{"formula": "reaction Ru(cymene)(chd)* → Ru(chd)* + cymene* on Ru(10-11)", "case": "chd: 1,3-cyclohexadiene, cymene: p-cymene", "xc": "RPBE//rev-vdW-DF2", "remark": "the program warned about an electronic state; the path may rise further; only an estimate, as no saddle converged; the reactant is unbound in this method, so this means little", "E_TS − E_IS, with the adsorbed reactant as initial state [eV]": 1.03}
{"formula": "α-cristobalite SiO2(101) surface with 4.9 single silanols/nm²", "case": "etch step (*O)3SiF + HF(g) + H2O(g) → (*O)2SiF2 + *OH + H2O(g) (HF breaking the Si-O back bond, with H2O as the proton's relay; biaxially strained by -4%), 1.50 nm² cell", "xc": "transition-state theory on HSE06-D3(BJ)//r2SCAN+rVV10", "remark": "r2SCAN+rVV10 missed its lab check on barriers", "log10 k (k in s⁻¹, reaction from the adsorbed state, 25 °C)": -13.0, "log10 k (k in s⁻¹, reaction from the adsorbed state, 250 °C)": -2.3, "log10 k (k in s⁻¹, reaction from the adsorbed state, 600 °C)": 3.4}
{"formula": "cleavage of the Al(C2H5)–dmap bond of adsorbed Al(C2H5)(dmap) on the Al-terminated (100) surface of NiAl", "case": "dmap: 1-dimethylamino-2-propoxide", "xc": "rev-vdW-DF2", "remark": "this method missed its lab check", "E_TS − E_IS, with the adsorbed reactant as initial state [eV]": 0.43}
{"formula": "clean W(110) surface", "case": "band of the symmetric W-O stretch of O bonded to Mo and two W (mixed with the Mo-O stretch of O bonded to Mo and two W; one mode per cell) at the reacting site before the step MoO2Cl* → MoO2* + Cl* (earlier: MoO2Cl2 dissociates at its bond to Cl), 1.1 nm² cell", "xc": "PBEsol", "remark": "such values missed their lab check in r2SCAN+rVV10; other bonds also changed, which the equation doesn't show", "ν̃_harm [cm^-1]": 444}
{"formula": "O interstitial near the amorphous Al2O3/amorphous In3GaZn2O8 interface", "case": "3.4 Å into the amorphous In3GaZn2O8 from interface 2, bonded to 1 In + 1 O + 1 Zn at charge 0, bonded to 1 In + 2 Zn at charge -2", "xc": "HSE06", "remark": "one site in one model; the defect moves or rebonds away from this site; not converged with the cell's size; its depth differs with its charge; this method missed its lab check", "spacing of the (q/q−1) and (q+1/q) charge transition levels, U_eff = ε(q/q−1) − ε(q+1/q), at q = -1 [eV]": -1.21}
{"formula": "aqueous Si(OH)F2-CH2SiH3 + NH2O⁻ reaction (Si-C bond broken, SiC or SiCO cluster model)", "case": "3 further explicit waters, etchant at 1 mol/L, associative path", "xc": "r2SCAN-D4/SMD//B3LYP-D4", "remark": "this method missed its lab check", "Gibbs free energy of the reactant complex relative to the separated reactants at 25 °C [kJ mol⁻¹]": -36.9, "Gibbs energy of the first transition state relative to the separated reactants (2 Si-O bonds form and H transfer, 25 °C) [kJ/mol]": 60.3, "free energy ΔG of the reaction intermediate referenced to infinitely separated reactants (adduct, 25 °C) [kJ mol⁻¹]": 10.8, "relative free energy of TS2 at 25 °C (Si-C cleavage and H transfer, separated reactants taken as zero) [kJ mol⁻¹]": 65.0, "Gibbs free energy change from the separated reactants to the product complex at 25 °C [kJ mol⁻¹]": -121.0}
{"formula": "wurtzite GaN", "sg": "P63mc", "case": "nitrogen-aluminum pair (N_i–Al_Ga), charge +2, C1 symmetry, local vibrational mode: the 5th highest of 8, in a phonon gap", "xc": "r²SCAN", "fraction of the mode's kinetic energy on a nearby N atom": 0.26, "mode kinetic energy fraction on the defect Al": 0.20, "mode kinetic energy fraction on the defect N": 0.19, "mode kinetic energy fraction on N at 1.18 Å from the defect's N": 0.17, "inclination to the c axis of the motion of the aluminum atom in the defect [deg]": 8}
{"formula": "monoclinic ZrO2", "sg": "P21/c", "case": "Os on Zr's site, charge 0, spin 1, about C1 symmetry, nucleus: Zr with 7 O at 2.05 to 2.26 Å, 3.19 Å from the atom with the most spin", "xc": "PBEsol on HSE06 geometries", "local spin population from Voronoi analysis [electrons]": 0.005}
{"formula": "hydroxylated monoclinic HfO2(-111) slab carrying 2.3 terminal OH groups, 2.3 bridging OH groups and 2.3 H2O molecules per square nanometer of surface", "case": "N atom (bonded to 2 C and Hf; N-C 1.44 to 1.46 Å, N-Hf 2.04 Å) of intact adsorbed Hf(NMe2)4, coverage 0.76 per nm²", "xc": "PBEsol ΔSCF on r2SCAN+rVV10 geometries", "remark": "its lab check passed, but had no case like this; at best metastable, as a reacted form is lower; a bond of the surface opens", "binding energy E_b of the nitrogen 1s level with respect to the vacuum level of the surface without adsorbates (calibrated to one measured line) [eV]": 402.53}
{"formula": "Ge(100)-(2×1) with the dangling bond of each dimer atom saturated by H", "case": "band of the N-C stretch of CH3 bonded to N (mixed with the N-C stretch of CH2 bonded to C and N; C-C stretch of CH3 bonded to C; the higher in wavenumber of 2 such; 2 modes per cell) at the reacting site after the step Ge-H* + Hf(NEtMe)4 → Ge-Hf(NEtMe)3* + HNEtMe, 1.3 nm² cell", "xc": "PBEsol", "remark": "the product may have lower forms", "intensity-weighted average harmonic wavenumber [cm^-1]": 1138}
{"formula": "e + BBr3(THF) → BBr3⁻ + THF (dissociative attachment, gas phase)", "case": "thf: tetrahydrofuran", "xc": "CCSD(T)//ωB97X-D3(BJ)", "remark": "not checked against measurements", "0 K thermochemical limit for the reaction [eV]": -0.02}
{"formula": "a-InGaZnO (In:Ga:Zn = 3:2:1)", "case": "H atom (neighbours Zn at 1.63 Å (which has 3 O), Ga at 1.78 Å (4 O); nearest O at 2.48 and 2.54 Å; H at 1.60 Å) at an O vacancy holding two H (charge +2; as one H on metal and a hydroxyl; the missing O was bonded to 1 In, 1 Ga and 1 Zn; nearest metals Zn at 1.9 Å, Ga at 1.9 Å, In at 2.3 Å, Ga at 3.3 Å and In at 3.7 Å)", "xc": "LAK on r2SCAN geometries", "remark": "such values missed their lab check, which had only other elements; a learned potential made the glass", "²H quadrupole coupling constant C_Q [MHz]": 0.079, "electric field gradient asymmetry parameter": 0.26}
{"formula": "cubic Ni1 Si2", "sg": "Fm-3m", "case": "diffusion of interstitial niobium", "xc": "PBEsol on r2SCAN geometries", "remark": "not checked against measurements; a lower path may be missing", "barrier to long-range 3D migration [eV]": 5.30, "dissolution energy of Nb at the rate-limiting saddle point (reference: bulk niobium) [eV]": 5.22}
{"formula": "hexagonal C1 Mo1", "sg": "P-6m2", "case": "gallium-for-carbon substitution (Ga_C), rich limits set by the pure elements or spontaneous vacancies, ignoring other compounds", "xc": "r²SCAN", "remark": "not checked against measurements", "solution energy of Ga under Mo-rich conditions, relative to bulk Ga [eV]": 4.50, "solution energy of Ga under C-rich conditions, relative to bulk Ga [eV]": 4.93}
{"formula": "GaSb-I", "case": "gallium-on-antimony antisite (Ga_Sb), net spin 0 μB at charge 0 and 1 μB at charge -1", "xc": "HSE06", "remark": "the spin is unsure; depends on the cell's size; such values missed their lab check", "0 K emission peak width (FWHM) for capture of a CBM electron by the 0 charge state [eV]": 0.05, "full width at half maximum of the emission band at 0 K for hole capture at charge -1 [eV]": 0.05}
{"formula": "orthorhombic C1 Mo2", "sg": "Pbcn", "case": "beryllium-for-carbon substitution (Be_C), rich limits set by the pure elements or spontaneous vacancies, ignoring other compounds", "xc": "PBEsol on r2SCAN geometries", "remark": "not checked against measurements", "solution energy of Be under Mo-rich conditions, relative to bulk Be [eV]": 1.50, "solution energy of Be under C-rich conditions, relative to bulk Be [eV]": 2.11}
{"formula": "solid Cr(C5H4Me)2", "case": "molecular crystal, space group P21/c, 4 formula units per primitive cell", "xc": "r2SCAN-D4//rev-vdW-DF2", "remark": "the same calculation in rev-vdW-DF2 missed its lab check on differences between like compounds; melting and decomposition are ignored; this method overstates metal-organics' vapor pressures, on average over tenfold", "log10 VP (Pa, 25 °C)": 1.6, "log10 VP (Pa, 75 °C)": 3.6, "log10 VP (Pa, 125 °C)": 5.1, "subl. temp. (VP = 1 mmHg) [K]": 311}
{"formula": "4H-SiC", "case": "fluorine-silicon pair (F_i–Si_C), in its lowest form at each charge", "xc": "HSE06", "remark": "not checked against measurements", "(+3/+1) charge transition level above the VBM at -1.5% hydrostatic volume change [eV]": 0.747, "(+3/+1) charge transition level above the VBM at +1.5% hydrostatic volume change [eV]": 0.642, "Fermi level above E_V at which the stable charge state changes between +3 and +1, with -2% biaxial strain in the (001) plane [eV]": 0.454, "Fermi level above E_V at which the stable charge state changes between +3 and +1, with +2% biaxial strain in the (001) plane [eV]": 0.769, "(+3/+1) charge transition level above the VBM at -1% strain under uniaxial stress along [100], most favorable defect orientation [eV]": 0.606, "(+3/+1) charge transition level above the VBM at +1% strain under uniaxial stress along [100], most favorable defect orientation [eV]": 0.694}
{"formula": "amorphous Ga-Zn-O with Ga:Zn = 1:2", "case": "O atom (neighbours Ga at 1.83 Å (which has 4 O), Zn at 1.84 Å (4 O), Zn at 1.94 Å (5 O)), defect-free, quenched sample 3, 1 eV broadening, energy scale calibrated to ZnO's measured peak", "xc": "r2SCAN with a full core hole", "remark": "such values missed their lab check; a learned potential made the glass", "X-ray absorption onset E_onset at the O K edge (0.25 Mb criterion) [eV]": 531.98, "O K-edge XAS centroid (528–548 eV) [eV]": 538.81, "O K-edge XAS peak position (1st of 2 peaks) [eV]": 537.1, "photon energy of O K-edge absorption peak 2 of 2 [eV]": 542.3}
{"formula": "CH3OH* → CH2OH* + H* on acac-precovered Rh(111) (1.9 acac/nm²)", "case": "1.57 nm² cell, acac: acetylacetonate", "xc": "RPBE//rev-vdW-DF2", "remark": "the barrier may be too high, as the path starts above the reactants' lowest state; the clean surface's cell may differ in width", "change in apparent activation energy relative to the clean surface, both measured from the gas phase [eV]": -0.12}
{"formula": "the product complex of the gas-phase ligand exchange Hf(CH3O)4 + SiH2Cl2 → Hf(CH3O)3Cl + SiH2ClOCH3", "case": "singlet", "xc": "PW6B95-D3(BJ)//ωB97X-D3(BJ)", "remark": "not checked against measurements", "H − H(separated reactants) at 298 K [kJ mol⁻¹]": -127.4}
{"formula": "gaseous SbF2", "case": "name: antimony difluoride", "xc": "binary-encounter-Bethe (BEB) theory on G0W0 levels//ωB97X-D3(BJ)", "remark": "not checked against measurements", "10 eV total electron ionisation (EI) cross-section [Å²]": 0.127, "12 eV total electron ionisation (EI) cross-section [Å²]": 0.342, "15 eV total electron ionisation (EI) cross-section [Å²]": 0.739, "20 eV total electron ionisation (EI) cross-section [Å²]": 1.98, "30 eV total electron ionisation (EI) cross-section [Å²]": 3.92, "50 eV total electron ionisation (EI) cross-section [Å²]": 5.65}
{"formula": "trigonal C1 Ta2", "sg": "P-3m1", "case": "vacancy-assisted indium migration, on Ta's site, paired with a vacancy of Ta", "xc": "optB86b-vdW on r2SCAN geometries", "remark": "not checked against measurements", "E_b(solute–vacancy), with E_b > 0 for attraction [eV]": 1.05}
{"formula": "first-order saddle point on the gas-phase protolysis pathway from SiBr4 + CH3SH to SiBr3SCH3 + HBr", "case": "singlet path", "xc": "ωB97X-D3(BJ)", "forming H–Br bond length [Å]": 1.89, "Mayer bond order of the forming H-Br bond": 0.30}
{"formula": "Rh(Me-amd)(CO) adsorbed on Si-terminated MnP-type RhSi(011) (axes b < a < c) precovered with 15.2 Si per nm²", "case": "1.58 nm² cell, Me-amd: N,N'-dimethylacetamidinate", "xc": "rev-vdW-DF2", "remark": "this method missed its lab check on clean surfaces; the surface itself rearranges; an adsorbed state may be short-lived", "E_form (ref. Rh(s), CH4(g), NH3(g), H2O(g), H2(g)) [eV]": 3.19, "adsorption energy difference from the bare surface (positive if weaker) [eV]": -0.73}
{"formula": "amorphous InGaZnO4 (cooled at 3 K/ps)", "case": "In atom (bonded to 5 O; to 6 O without the defect; 1.96 Å from the defect) at an O vacancy with one H 2.9 Å away (charge -1; as H on metal; the missing O was bonded to 3 In; the metals nearest to the vacant site are In at 1.9 Å, In at 1.9 Å, In at 2.0 Å, Zn at 2.9 Å and Ga at 3.5 Å)", "xc": "HSE06 on r2SCAN geometries", "remark": "such values missed their lab check, which had only other elements; a learned potential made the glass; metals trap two of the electrons, and in HSE06 such forms are almost never as stable as charge +1; includes a lasting rearrangement of the glass", "¹¹⁵In quadrupole coupling C_Q (eQV_zz/h) [MHz]": -154}
{"formula": "the aqueous equilibrium [Zn(C2H3O2)2(H2O)4] + C2H3O2⁻ ⇌ [Zn(C2H3O2)3(H2O)3]⁻ + H2O", "case": "ligand, in any protonation state: acetate", "xc": "r2SCAN-D4/SMD//B3LYP-D4 with no outer waters", "remark": "the same calculation in ωB97M-V/SMD missed its lab check; the method's mean absolute error on like measurements is 10.1 log units", "log K for binding at 25 °C": 4.2}
{"formula": "cobalt impurity diffusion along the Σ7 [-111](321) STGB of FCC copper", "xc": "RPBE", "remark": "the same calculation in r2SCAN missed its lab check", "energy barrier for migration along [-111] of the pair formed by Co on a Cu site and a Cu vacancy [eV]": 0.73, "energy barrier for migration along [1-45] of the pair formed by Co on a Cu site and a Cu vacancy [eV]": 0.73, "migration energy of the Co interstitial or interstitialcy along [-111] [eV]": 0.75, "migration energy of the Co interstitial or interstitialcy along [1-45] [eV]": 0.75}
{"formula": "near-interface Ti_Si in SiO2/4H-SiC (polar faces)", "case": "1.3 Å into the 4H-SiC from interface 2, the C face, (000-1), of 4H-SiC against SiO2, at a site bonded to 4 C", "xc": "TASK", "remark": "one site in one model; includes a wider rearrangement of the stack", "spacing of the (q/q−1) and (q+1/q) charge transition levels, U_eff = ε(q/q−1) − ε(q+1/q), at q = +1 [eV]": 1.06}
{"formula": "ZrSi2", "sg": "Cmcm", "case": "Re migration by the vacancy mechanism, on Zr's site, paired with a vacancy of Zr, axes c < a < b", "xc": "PBEsol on r2SCAN geometries", "remark": "not checked against measurements", "E_b(solute–vacancy), with E_b > 0 for attraction [eV]": 0.40}
{"formula": "zinc-blende ZnS(110) with 1 ML of H2S (one per surface Zn), one third dissociated to SH + H", "case": "reaction S-H* + TiCl4 → S-TiCl3* + HCl (first ligand exchange), 1.22 nm² cell", "xc": "r2SCAN+rVV10", "remark": "not checked against measurements; the reference surface relaxed to a lower form", "ΔE_ads before reaction (negative if bound) [eV]": -0.63, "overall reaction energy, from separated reactants to separated products [eV]": 0.14, "E_rxn at the most stable site found (separated products vs. separated reactants) [eV]": -0.08, "reaction energy ΔE, separated reactants → adsorbed products (before desorption) [eV]": -0.23, "desorption energy of the gaseous product [eV]": 0.37}
{"formula": "amorphous In-Ga-O with In:Ga = 1:5", "case": "Ga atom (bonded to 4 O; 3.90 Å from the defect) at interstitial H (charge -1; as a hydroxyl; nearest metals Ga at 2.6 Å, Ga at 2.6 Å, Ga at 2.8 Å, Ga at 2.8 Å and In at 3.0 Å)", "xc": "HSE06 on r2SCAN geometries", "remark": "such values missed their lab check; a learned potential made the glass; the structure isn't a minimum in HSE06; metals trap two of the electrons, and in HSE06 such forms are almost never as stable as charge +1; includes a lasting rearrangement of the glass; the sign means little, as η is near 1", "⁷¹Ga quadrupolar coupling constant C_Q [MHz]": 19.2}